We ran r²SCAN+D3(BJ) on WReS3Te (P3m1) (+2.25% shear strain between [0001] and [1-100]) and found that its lowest ω$_{opt}$(Γ) (< 0 if imaginary) is 19.77 cm⁻¹.

We ran DFT-PBEsol on Li$_{2}$MgHgAs$_{2}$ (P$\bar{4}$m2) and found that its lowest ω$_{opt}$(Γ) (< 0 if imaginary) is 61.23 cm⁻¹.

We ran rev-vdW-DF2 on PdPtBr$_{6}$ (R$\bar{3}$) and found that its lowest ω$_{opt}$(Γ) (< 0 if imaginary) is 59.01 cm⁻¹.

We ran PET-MAD-S 1.6 (machine-learned potential) on chalcopyrite CuGaS$_{2}$ and found that its lowest ω$_{opt}$(Γ) (< 0 if imaginary) is 71.82 cm⁻¹.

We ran r²SCAN+D3(BJ) on β-NbNO and found that its lowest ω$_{opt}$(Γ) (< 0 if imaginary) is 150.7 cm⁻¹, its relative permittivity ε$_{r}$ (electronic contribution, averaged over directions) is 9.402 and its long-wavelength index of refraction (isotropic average) is 3.066.

We ran PET-MAD-S 1.6 (machine-learned potential) on Sc2TaRu3Si3 (Amm2) and found that its lowest ω$_{opt}$(Γ) (< 0 if imaginary) is 99.93 cm⁻¹.

When CuGeTe (Pmn2$_{1}$) is calculated with PET-MAD-S 1.6 (machine-learned potential), the lowest ω$_{opt}$(Γ) (< 0 if imaginary) is 66.24 cm⁻¹.

We ran DFT-HSE06 on NaLiAu$_{2}$F$_{8}$ (C2/m) (+3.6% biaxial strain parallel to (001)) (remark: doubtful: two programs disagree under PBEsol) and found that its lowest ω$_{opt}$(Γ) (< 0 if imaginary) is -115.6 cm⁻¹.

We ran DFT-r2SCAN on BaCdIn3 (I-4m2) (+2% uniaxial strain along [100], other dimensions held) and found that its lowest ω$_{opt}$(Γ) (< 0 if imaginary) is 27.83 cm⁻¹.

When ZnTiO$_{3}$ (Cmc2$_{1}$) (uniaxial [010] strain of +1.5%) is calculated with DFT-r2SCAN, the lowest ω$_{opt}$(Γ) (< 0 if imaginary) is 31.78 cm⁻¹, the relative permittivity ε$_{r}$ (electronic contribution, averaged over directions) is 5.488 and the long-wavelength index of refraction (isotropic average) is 2.343.

We ran PET-MAD-S 1.6 (machine-learned potential) on In$_{4}$Al$_{3}$P$_{4}$Sb$_{3}$ (R3m) and found that its lowest ω$_{opt}$(Γ) (< 0 if imaginary) is 25.69 cm⁻¹, its orientation-averaged phonon thermal conductivity at 300 K is 11.89 W/m·K, its lattice contribution to the thermal conductivity normal to the c axis at 300 K is 14.25 W/m·K, its c-axis lattice thermal conductivity at 300 K is 7.173 W/m·K and its κ$_{l}$,avg (300 K, no isotope scattering) is 11.97 W/m·K.

When Sn$_{3}$S$_{2}$Se$_{4}$ (P$\bar{3}$m1) (+1.5% biaxial strain parallel to (0001)) is calculated with rVV10 (remark: doubtful: it relaxed to a cell whose proportions differ from the given one's by over 8%), the lowest ω$_{opt}$(Γ) (< 0 if imaginary) is 21.60 cm⁻¹.

When SrIn$_{4}$AgPd$_{2}$ (Immm) is calculated with DFT-PBEsol, the lowest ω$_{opt}$(Γ) (< 0 if imaginary) is 50.06 cm⁻¹.

We ran EAM (force field) on AuCuAl (Ama2) and found that its lowest ω$_{opt}$(Γ) (< 0 if imaginary) is 67.30 cm⁻¹.

When ZrWSe$_{2}$Te$_{2}$ (P2/m) is calculated with r²SCAN+rVV10, the lowest ω$_{opt}$(Γ) (< 0 if imaginary) is 62.21 cm⁻¹.

We ran DFT-HSE06 on Al (Cmcm) and found that its lowest ω$_{opt}$(Γ) (< 0 if imaginary) is 153.7 cm⁻¹.

We ran DFT-r2SCAN on Sc$_{3}$YAlN$_{5}$ (I4mm) and found that its lowest ω$_{opt}$(Γ) (< 0 if imaginary) is -213.6 cm⁻¹.

We ran DFT-HSE06 on KRuF$_{6}$ (R$\bar{3}$) and found that its lowest ω$_{opt}$(Γ) (< 0 if imaginary) is 22.46 cm⁻¹.

When Hg$_{6}$BeS$_{2}$Se$_{5}$ (R3m) is calculated with MACE-MPA-0+D3(BJ) (machine-learned potential), the lowest ω$_{opt}$(Γ) (< 0 if imaginary) is 11.90 cm⁻¹.

We ran rVV10 on TaMoSe$_{2}$Te$_{2}$ (P3m1) and found that its lowest ω$_{opt}$(Γ) (< 0 if imaginary) is 18.69 cm⁻¹.

We ran r²SCAN+D3(BJ) on 1T-HfSe2 (P-3m1) and found that its lowest ω$_{opt}$(Γ) (< 0 if imaginary) is 104.7 cm⁻¹.

When LaGaCO (R$\bar{3}$m) is calculated with DFT-PBEsol, the lowest ω$_{opt}$(Γ) (< 0 if imaginary) is 75.85 cm⁻¹.

We ran DFT-r2SCAN on ordered CdS$_{0.4}$Se$_{0.6}$ (R3m) (+1% biaxial strain parallel to (0001)) and found that its lowest ω$_{opt}$(Γ) (< 0 if imaginary) is 25.49 cm⁻¹.

We ran DFT-PBEsol on Mo$_{2}$BC (Amm2) and found that its lowest ω$_{opt}$(Γ) (< 0 if imaginary) is 207.5 cm⁻¹.

We ran r²SCAN+D3(BJ) on Sr$_{2}$SnI$_{6}$ (C2/m) and found that its lowest ω$_{opt}$(Γ) (< 0 if imaginary) is 19.55 cm⁻¹.

We ran DFT-r2SCAN on CaRhNiSi$_{2}$ (I$\bar{4}$m2) (uniaxial [110] strain of +2.4%) and found that its lowest ω$_{opt}$(Γ) (< 0 if imaginary) is 173.0 cm⁻¹.

We ran DFT-PBEsol on ordered Hf$_{0.25}$Zr$_{0.75}$ (Pmm2) and found that its lowest ω$_{opt}$(Γ) (< 0 if imaginary) is 68.63 cm⁻¹, its electron-phonon coupling constant λ is 0.611 and its electron mean free path (EMFP) at 300 K is 3.516 nm.

We ran SevenNet-0 (machine-learned potential) on Y$_{2}$S$_{3}$ (P$\bar{3}$m1) and found that its lowest ω$_{opt}$(Γ) (< 0 if imaginary) is 87.31 cm⁻¹.

We ran DFT-r2SCAN on FeMnNi (I4mm) (on the lattice of FePdNi) and found that its lowest ω$_{opt}$(Γ) (< 0 if imaginary) is 182.2 cm⁻¹.

When CaLaNi (Cmcm) is calculated with DFT-PBEsol, the lowest ω$_{opt}$(Γ) (< 0 if imaginary) is 51.75 cm⁻¹.

We ran DFT-r2SCAN on SrHg3Ga (I4mm) and found that its lowest ω$_{opt}$(Γ) (< 0 if imaginary) is 23.14 cm⁻¹.

We ran DFT-PBEsol on ordered Mg$_{0.4}$Zn$_{0.6}$O (I$\bar{4}$m2) (-3% biaxial strain parallel to (001)) and found that its lowest ω$_{opt}$(Γ) (< 0 if imaginary) is 81.46 cm⁻¹, its orientation-averaged phonon thermal conductivity at 300 K is 27.41 W/m·K, its lattice contribution to the thermal conductivity normal to the c axis at 300 K is 32.55 W/m·K and its κ$_{l}$,avg (300 K, no isotope scattering) is 29.42 W/m·K.